Simulation summary

We ran HSE06 at r²SCAN's lattice on P on N's site next to interstitial H in wurtzite GaN (P63mc) (charge -1, Cs symmetry, local vibrational mode: the highest of 3, mainly a stretch of Ga-H) and found that its harmonic frequency ω is 1801 1/cm. We ran r²SCAN ΔSCF on HSE06 geometries on a Si atom (bonded to 4 C at 1.78 to 1.94 Å; 1.8 Å from the defect's centre; 1.3 Å into the 4H-SiC from the interface at the C face (000-1) of 4H-SiC) at a C dangling bond (backed by three Si) (charge -1; 0.8 Å into the 4H-SiC from the interface at the C face (000-1) of 4H-SiC) in a stack of SiO2/4H-SiC (polar faces, model 2) (remark: atoms' shifts narrowly missed their lab check; one small model of the interface; the frozen core made Si's shifts 12% too large in test molecules) and found that its Si 2p binding energy minus its average over interior sites of the 4H-SiC without the defect is -1.02 eV. When a Hf atom (bonded to 8 O at 2.10 to 2.35 Å; 4.4 Å into the amorphous HfO2 from the interface) in a stack of bilayer of a-HfO2 on top of a-In2O3 is calculated with PBEsol ΔSCF on HSE06 geometries (remark: atoms' shifts narrowly missed their lab check; one small model of the interface; the frozen core made Hf's shifts 21% too large in test molecules), the Hf 4f chemical shift from the average binding energy in the bulk-like region of the amorphous HfO2 is 0.09 eV, the initial-state Hf 4f core-level shift with respect to the average line position inside the a-HfO2 is 0.18 eV and the screening contribution to the Hf 4f binding energy shift relative to the average in the amorphous HfO2 interior is -0.09 eV. When the gas-phase dissociative electron attachment e⁻ + Ru(chd) → Ru⁻ + chd (chd: 1,3-cyclohexadiene) is calculated with PBE0-D3(BJ)//ωB97X-D3(BJ) (remark: not checked against measurements; an atom's spin-orbit lowering may be too small), the thermochemical onset at 0 K is 1.47 eV. We ran r²SCAN-D4//ωB97X-D3(BJ) on the gas-phase dissociative electron attachment e⁻ + MoFCl → MoCl⁻ + F (remark: not checked against measurements; a ground state's spin is unsure) and found that its thermochemical onset at 0 K is 3.95 eV. We ran rev-vdW-DF2 on the band of the symmetric Si-C stretch of CH3 bonded to Si (mixed with the skeletal bend at Si bonded to two C, N and O; one mode per cell) at the reacting site after the step O-H* + SiMe2(NMe2)2 → O-SiMe2(NMe2)* + HNMe2 on hydroxyl-terminated α-Al2O3(0001) (15.3 μ-OH/nm²) (1.4 nm² cell) (remark: such values missed their lab check in r2SCAN+rVV10; the product may have lower forms) and found that its harmonic frequency ω is 663 1/cm. When RuO4 adsorbed on a full inhibitor layer of HCOOH (bound by HCOOH + OH* → CHO2* + H2O; 1.4 per nm²) on SiOCH model surface of methylated a-SiO2 (2.8 Si-CH3/nm², 1.4 OH/nm²) (1.45 nm² cell) is calculated with optB88-vdW//r²SCAN+rVV10 (remark: not checked against measurements; one patch of a glass that a learned potential made; the slab may have a lower form), the molecular adsorption energy (negative if bound) is -0.62 eV. When the first-order saddle point on the gas-phase ligand-exchange pathway from RuOF4 + Al(CH3)3 to RuO(CH3)F3 + Al(CH3)2F (singlet path) is calculated with ωB97X-V, the r(Ru–F) for the bond being broken is 1.93 angstrom, the Mayer bond order of the scissile ruthenium–fluorine bond is 0.58, the r(Al–C) for the bond being broken is 2.02 angstrom, the Mayer bond order of the scissile aluminum–carbon bond is 0.89, the incipient Ru–C bond distance is 3.00 angstrom and the Mayer bond order between the bond-forming Ru and C atoms is 0.19. We ran transition-state theory on optB88-vdW//r²SCAN+rVV10 on AsH3 adsorbed on bare Ge(100) slab with buckled Ge–Ge dimers in p(2×2) periodicity (1.28 nm² cell) (remark: not checked against measurements) and found that its Arrhenius activation energy for molecular desorption (250 °C) is 0.53 eV, its base-10 logarithm of the rate constant for desorption of the intact molecule in s⁻¹ at 150 °C is 8.8, its base-10 logarithm of the rate constant for desorption of the intact molecule in s⁻¹ at 250 °C is 10.1, its base-10 logarithm of the rate constant for desorption of the intact molecule in s⁻¹ at 350 °C is 10.9 and its base-10 logarithm of the rate constant for desorption of the intact molecule in s⁻¹ at 450 °C is 11.5. When the gas-phase dissociative electron attachment e⁻ + RhCp(CO)(PMe3) → RhCp(CO)⁻ + PMe3 is calculated with ωB97M-V//ωB97X-D3(BJ) (remark: not checked against measurements), the thermochemical onset at 0 K is 1.02 eV. We ran r²SCAN with a full core hole on an O atom (neighbours Ga at 1.87 Å (which has 4 O), Ga at 1.89 Å (5 O), Ga at 2.07 Å (6 O), Ga at 2.32 Å (5 O)) in glassy Ga2O3 (defect-free, quenched sample 4, 1 eV broadening, energy scale calibrated to ZnO's measured peak) (remark: not checked against measurements; a learned potential made the glass) and found that its O K-edge XANES peak height (absolute cross section, peak 1 of 3) is 1.30 Mb, its O K-edge XAS peak cross-section (peak 2 of 3) is 0.82 Mb and its O K-edge XANES peak cross-section (peak 3 of 3) is 0.87 Mb. When gaseous MoF3Cl3 (name: trichlorotrifluoromolybdenum) is calculated with ωB97X-D3(BJ), the distance from the Mo centre to the nearest ligand F atom is 1.824 angstrom, the longest Mo–F distance from the central atom to a ligand is 1.836 angstrom, the distance from the Mo centre to the nearest ligand Cl atom is 2.244 angstrom, the longest Mo–Cl distance from the central atom to a ligand is 2.256 angstrom, the narrowest Cl–Mo–Cl angle is 92 degrees and the largest Cl–Mo–Cl bond angle is 177 degrees. When the elementary step CCCCC* → CCCC* + C* on CoSi(100) with mixed Co/Si termination is calculated with harmonic transition-state theory on rev-vdW-DF2 (remark: this method missed its lab check on barriers; the saddle has no imaginary mode on a rigid slab; the barrier may be too low, as DFT didn't follow the whole path), the log10(kf/s⁻¹) at 200 °C is -2.3, the log10(kf/s⁻¹) at 300 °C is 0.3 and the log10(kf/s⁻¹) at 400 °C is 2.2. We ran ωB97X-D3(BJ) on gaseous RhOBr2⁺ (triplet, cation of: dibromooxorhodium) and found that its ZPVE is 0.128 eV. We ran HSE06 on interstitial oxygen in MgO (charge -1, spin 1/2, about D3d symmetry, nucleus: O with 3 Mg at 1.85 Å and 1 O at 1.88 Å, part of the defect and with the most spin, mean of 2 alike) (remark: this charge is never the stable one) and found that its local p-channel spin population (PAW-sphere projection) is 0.400 electrons. When an Al atom (in C4H10AlO; bonded to O and C, and to Co of the surface) of reacted AlMe2(OiPr) (split into C4H10AlO (on Co and Si) and CH3 (on Si)) on clean CoSi2(111) surface with Si–Co–Si trilayer termination (coverage 0.91 per nm²) is calculated with r²SCAN ΔSCF on r²SCAN+rVV10 geometries (remark: its lab check passed, but had no case like this; its calibration, in a metal, may not carry over; other products may be lower), the Al 2p3/2 BE (vs. EF, one-point calibration to experiment) is 73.27 eV. We ran LAK on r²SCAN geometries on an O atom (bonded to 2 In and 2 Zn; 3.57 Å from the defect) at an O vacancy holding one H (charge +1; as H on metal; the missing O was bonded to 3 In and 1 Zn; nearest metals Zn at 1.8 Å, In at 2.1 Å, In at 2.4 Å, In at 2.5 Å and Ga at 3.6 Å) in glassy InGaZnO4 (remark: such values missed their lab check; a learned potential made the glass) and found that its oxygen-17 quadrupolar coupling C_Q is 3.04 MHz. We ran r²SCAN+rVV10 on Pca2₁ Hf0.5Zr0.5O2 with 6.25% Si on the cation sites ((111) film at -1% biaxial strain, one quasi-random Hf15Zr15Si2O64 cell, single domain, axis 1 the long one and 3 along the polarization as counted from fluorite) (remark: not checked against measurements) and found that its stiffness coefficient C44 is 84 GPa, its stiffness coefficient C55 is 53 GPa and its stiffness coefficient C66 is 105 GPa. We ran r²SCAN+rVV10 on a lone Au adatom on free-standing phosphorene-like (puckered) monolayer SnSe (remark: not checked against measurements) and found that its binding energy of the free neutral atom to the sheet (positive if bound) is 1.99 eV. We ran r²SCAN-D4/SMD//B3LYP-D4 on the cleavage of the Si–Ge bond by aqueous HF2⁻ in the SiH(OH)2-GeH3 cluster model of SiGe (3 further explicit waters, etchant at 1 mol/L, associative path) (remark: this method missed its lab check) and found that its product-complex free energy at 25 °C, referenced to the free reactants is -98.0 kJ/mol. When randomly placed Ni atoms on Si sites in Ni2Si (Pnma) (6.2 per 100 lattice sites, or 19% of the Si sites) is calculated with PBEsol, the theoretical density is 7.95 g/cc and the volume dilatation referred to a perfect lattice of as many sites (uncertain by no less than 0.5 percentage points) is -0.6 %. We ran PBE0-D3(BJ)//ωB97X-D3(BJ) on the gas-phase dissociative ionization e⁻ + SiMe3(NHtBu) → SiMe3⁺ + NHtBu + 2 e⁻ (remark: not checked against measurements) and found that its thermochemical onset at 0 K is 10.38 eV. When a single Re atom adsorbed on Si(111) with a monolayer of H (one atop each top-layer Si atom) (including any reaction with the surface) is calculated with PBEsol (remark: the same calculation in r2SCAN+rVV10 missed its lab check; it reacts with the surface, and a lower structure may well be missing), the adatom adsorption energy vs. free atom, sign chosen so that positive means bound is 5.92 eV. We ran transition-state theory on r²SCAN+rVV10 on methanethiol adsorbed on bare TiN(100) (1.16 nm² cell, gas at 10 Pa) (remark: not checked against measurements) and found that its log10 θeq of the intact molecule at 250 °C, neglecting reactions is -4.9. When BaPb (Cmcm) (axes c < a < b) is calculated with RPBE + Boltzmann transport with electron-phonon scattering (remark: the same calculation in r2SCAN missed its lab check on Hall coefficients for a constant mean free path; so anisotropic that a polycrystal's value can lie far from the mean), the ordinary Hall coefficient R0 at 295 K in a weak field parallel to a (negative for electron-like carriers) is -28.2 ×10⁻¹⁰ m³/C, the weak-field ordinary Hall coefficient at 295 K with the magnetic field along the b axis is -6.05 ×10⁻¹⁰ m³/C, the RH (ordinary, B → 0, B ∥ c, T = 295 K, negative if electron-like) is -29.3 ×10⁻¹⁰ m³/C, the direction-averaged ordinary low-field Hall coefficient RH at 295 K (negative for electrons) is -21.2 ×10⁻¹⁰ m³/C and the phonon-limited Hall mobility at 295 K from direction-averaged transport coefficients is 40 cm2/V·s. We ran r²SCAN on Mo on Hf's site in monoclinic HfO2 (P21/c) (in its lowest form at each charge) (remark: the supercell may bias an open shell's anisotropy; not checked against measurements) and found that its lowest principal value of the force dipole tensor at defect charge q = 0 (positive when it dilates the crystal) is -4.9 eV, its second-largest principal component of the elastic dipole tensor for charge state 0 (positive if the defect expands the lattice) is -3.9 eV and its largest principal value of the elastic dipole tensor in charge state 0 (positive for lattice expansion) is -1.8 eV. We ran transition-state theory on rev-vdW-DF2//r²SCAN+rVV10 on the ligand transfer F* + SiCl4 → Cl* + SiFCl3, which hands Cl to a top Y atom (originally bonded to 8 F) on YF3 surface with (010) orientation (1.66 nm² cell) (remark: r2SCAN+rVV10 missed its lab check on barriers) and found that its log10 of the pseudo-first-order rate constant in s⁻¹ per free site, from the gas at 1 Torr and 150 °C is -4.7, its log10 of the pseudo-first-order rate constant in s⁻¹ per free site, from the gas at 1 Torr and 250 °C is -3.6, its log10 of the pseudo-first-order rate constant in s⁻¹ per free site, from the gas at 1 Torr and 350 °C is -2.8, its log10 of the rate constant (s⁻¹) from the adsorbed state at 150 °C is 2.4, its log10 of the rate constant (s⁻¹) from the adsorbed state at 250 °C is 4.3 and its log10 of the rate constant (s⁻¹) from the adsorbed state at 350 °C is 5.5. We ran r²SCAN+rVV10 on Ta(NtBu)(NEt2)3 adsorbed on a free monolayer of MoS2, with one top S in 16 missing (coverage 0.72 per nm², intact) (remark: not checked against measurements; the gap nearly closes, so it's sensitive to the cell and method) and found that its adsorption energy (negative if bound) is -1.09 eV. We ran r²SCAN on Si-terminated fluorite NiSi2(111) under a thin melt-quenched Si3N4 layer (layer of 51 atoms per nm², mean of 2 samples, cut with its top layer 0.78 Å above the next (Ni) layer, 151 Å² surface cell) (remark: a learned potential made the layer) and found that its d(Ni–N), mean over bonds between added atoms and substrate is 2.05 angstrom, its d(Ni–Si), mean over bonds between added atoms and substrate is 2.52 angstrom, its d(Si–N), mean over bonds between added atoms and substrate is 1.79 angstrom and its average adsorbate–substrate Si–Si bond length is 2.45 angstrom. When N substituting for Se in an isolated 2H-WSe2 monolayer biaxially compressed by 2% is calculated with r²SCAN+rVV10 (remark: such values missed their lab check), the donor level (+/0) above Ev is -0.37 eV, the donor level (+/0) below Ec is 2.14 eV, the (+1/0) transition level referenced to vacuum is -5.63 eV, the acceptor level (0/-) above Ev is 0.63 eV, the acceptor level (0/-) below Ec is 1.14 eV and the (0/-1) transition level referenced to vacuum is -4.64 eV. We ran ωB97M-V//ωB97X-D3(BJ) on gaseous 4-MeC6H4NH2 (name: 4-methylaniline) and found that its vertical ionization potential is 7.65 eV and its adiabatic ionization energy is 7.29 eV. We ran ωB97M-V//ωB97X-D3(BJ) on gaseous tBuI (name: tert-butyl iodide) (remark: not checked against measurements) and found that its adiabatic electron affinity (anion is a weakly bound complex of fragments) is 0.92 eV.